formula & symmetry & system & method & remark & formation enthalpy [eV/atom] \\
\hline
Mo3InS3 & No. 176 & - & DFT-PBEsol & - & -0.57 \\
NiV2Se6 & No. 12 & sheet, 1 monolayer & HSE06+D3(BJ) & doubtful: it includes the strain energy of another functional's geometry & -0.45 \\
Ti2TaGe2 & No. 127 & - & AM05 & doubtful: it includes the strain energy of another functional's geometry & -0.67 \\
YZn2O6 & No. 162 & - & r2SCAN-L & doubtful: it includes the strain energy of another functional's geometry & -1.15 \\